Calculated properties

| Formula | Case | Method | Remark | Minimum pseudocubic lattice parameter [Å] | Pseudocubic lattice parameter bpc, with apc ≤ bpc ≤ cpc [Å] | Longest cell edge in the pseudocubic setting [Å] |
|---|---|---|---|---|---|---|
| t-Hf0.5Zr0.5O2:Li (P42/nmc) with 6.25% Li on the cation sublattice and 4.69% charge-compensating V_O on the O sublattice | stress-free, Hf15Zr15Li2O61 SQS supercell, one configuration | DFT-LDA | not checked against measurements; the tetragonal cell is distorted, and is tetragonal only on average; nearer to cubic than to tetragonal | 5.040 | 5.047 | 5.071 |
| antipolar orthorhombic (Pbca) Hf0.5Zr0.5O2 with Gd on 12.5% of the cation sites and compensating vacancies on 3.12% of the O sites | clamped to the polar phase's (111) plane at -2% biaxial strain, in its own lowest orientation, one quasi-random Hf14Zr14Gd4O62 cell | DFT-LDA | not checked against measurements | 5.029 | 5.061 | 5.136 |
| monoclinic (P21/c) Hf0.75Zr0.25O2 with Ge on 3.12% of the cation sites | stress-free, one quasi-random Hf23Zr8GeO64 cell | GGA-PBEsol | not checked against measurements | 5.098 | 5.162 | 5.290 |
| HfO2 + 12.5 at.% Tb (cation basis), orthorhombic Pbca, antipolar, with 3.12% of O sites empty to balance the dopant charge | stress-free, Hf28Tb4O62 SQS supercell, one configuration | DFT-LDA | not checked against measurements | 5.003 | 5.067 | 5.200 |